Simulation summary

In-Zn-O in the amorphous phase (In:Zn at. ratio 1:5), O atom (bonded to 2 In and 2 Zn at 2.00 to 2.23 Å), sample 5, generated by quenching, no defect introduced
functional: LAK on r2SCAN geometries
remark: such values missed their lab check; a learned potential made the glass
C_Q(¹⁷O): -2.50 MHz

Ga-Zn-O in the amorphous phase (Ga:Zn at. ratio 5:1), O atom (bonded to 2 Ga and 1 Zn; 2.53 Å from the defect) at interstitial H (charge +1; as a hydroxyl; nearest metals Ga at 2.3 Å, Zn at 2.3 Å, Ga at 2.6 Å, Ga at 2.7 Å and Ga at 2.8 Å)
functional: DFT (r2SCAN)
remark: such values missed their lab check; a learned potential made the glass; includes a lasting rearrangement of the glass
C_Q(¹⁷O): 5.81 MHz
EFG asymmetry parameter η: 0.23

amorphous In-Ga-Zn oxide (In:Ga:Zn = 2:1:2), O atom (bonded to 1 In and 2 Ga; 3.89 Å from the defect) at interstitial H (charge +1; as a hydroxyl; nearest metals Zn at 2.5 Å, Zn at 2.5 Å, Ga at 2.5 Å, In at 2.7 Å and In at 3.2 Å)
functional: DFT (r2SCAN)
remark: such values missed their lab check; a learned potential made the glass
C_Q(¹⁷O): 5.63 MHz
EFG asymmetry parameter η: 0.25

In-Ga-O in the amorphous phase (In:Ga at. ratio 1:1), O atom (bonded to 2 In and 1 Ga; 2.80 Å from the defect) at an O vacancy with one H 4.3 Å away (charge -1; as H on metal; the missing O was bonded to 1 In and 2 Ga; the metals nearest to the vacant site are Ga at 1.6 Å, Ga at 1.7 Å, In at 1.8 Å, Ga at 2.7 Å and Ga at 4.2 Å)
functional: HSE06 on r2SCAN geometries
remark: such values missed their lab check; a learned potential made the glass; metals trap two of the electrons, and in HSE06 such forms are almost never as stable as charge +1
C_Q(¹⁷O): 3.65 MHz

In-Ga-O in the amorphous phase (In:Ga at. ratio 1:2), O atom (bonded to 1 In and 2 Ga; 3.05 Å from the defect) at an O vacancy (charge 0; the missing O was bonded to 1 In and 2 Ga; nearest metals In at 1.6 Å, Ga at 1.7 Å, Ga at 2.4 Å, Ga at 3.2 Å and Ga at 3.7 Å)
functional: HSE06 on r2SCAN geometries
remark: such values missed their lab check; a learned potential made the glass
C_Q(¹⁷O): 6.00 MHz

Ga-Zn-O in the amorphous phase (Ga:Zn at. ratio 2:1), O atom (bonded to 3 Ga and 1 Zn; 3.48 Å from the defect) at interstitial H (charge +1; as a hydroxyl; nearest metals Ga at 2.5 Å, Ga at 2.6 Å, Ga at 2.7 Å, Zn at 2.9 Å and Ga at 2.9 Å)
functional: HSE06 on r2SCAN geometries
remark: such values missed their lab check; a learned potential made the glass; includes a lasting rearrangement of the glass
C_Q(¹⁷O): -3.62 MHz

a-InGaZnO (In:Ga:Zn = 3:1:1), O atom (bonded to 3 In; 2.82 Å from the defect) at interstitial H (charge -1; as H on metal; nearest metals In at 1.8 Å, In at 1.9 Å, In at 3.1 Å, In at 3.3 Å and Ga at 3.4 Å)
functional: LAK on r2SCAN geometries
remark: such values missed their lab check; a learned potential made the glass; usually not the lowest form at this charge
C_Q(¹⁷O): 4.49 MHz

amorphous Ga₂O₃ (a-Ga₂O₃), O atom (bonded to 3 Ga; 3.93 Å from the defect) at interstitial H (charge +1; as a hydroxyl; nearest metals Ga at 2.4 Å, Ga at 2.4 Å, Ga at 2.6 Å, Ga at 2.7 Å and Ga at 3.4 Å)
functional: HSE06 on r2SCAN geometries
remark: such values missed their lab check; a learned potential made the glass
C_Q(¹⁷O): 6.00 MHz

Ga-Zn-O in the amorphous phase (Ga:Zn at. ratio 1:2), O atom (bonded to 1 Ga and 3 Zn; to 1 Ga and 2 Zn without the defect; 3.58 Å from the defect) at interstitial H (charge -1; as a hydroxyl; nearest metals Ga at 2.4 Å, Zn at 2.5 Å, Zn at 2.5 Å, Zn at 2.7 Å and Zn at 2.7 Å)
functional: HSE06 on r2SCAN geometries
remark: such values missed their lab check; a learned potential made the glass; metals trap two of the electrons, and in HSE06 such forms are almost never as stable as charge +1; includes a lasting rearrangement of the glass
C_Q(¹⁷O): -3.23 MHz

In-Zn-O in the amorphous phase (In:Zn at. ratio 2:1), O atom (bonded to 4 In; 3.87 Å from the defect) at an O vacancy holding one H (charge +1; as H on metal; the missing O was bonded to 3 In; nearest metals In at 2.0 Å, In at 2.3 Å, In at 2.4 Å, In at 3.1 Å and In at 3.2 Å)
functional: HSE06 on r2SCAN geometries
remark: such values missed their lab check; a learned potential made the glass; the structure isn't a minimum in HSE06
C_Q(¹⁷O): 2.78 MHz

a-InGaZnO (In:Ga:Zn = 3:2:1), O atom (bonded to 2 In, 1 Ga and 1 Zn; 2.56 Å from the defect) at an O vacancy (charge +2; the missing O was bonded to 2 In and 1 Ga; nearest metals Ga at 2.3 Å, In at 2.5 Å, In at 2.6 Å, Zn at 2.9 Å and In at 3.1 Å)
functional: HSE06 on r2SCAN geometries
remark: such values missed their lab check; a learned potential made the glass
C_Q(¹⁷O): -1.72 MHz

amorphous In-Zn oxide (In:Zn = 1:3), O atom (bonded to 4 Zn at 1.93 to 2.01 Å), defect-free, quenched sample 5
functional: LAK on r2SCAN geometries
remark: such values missed their lab check; a learned potential made the glass
C_Q(¹⁷O): -1.08 MHz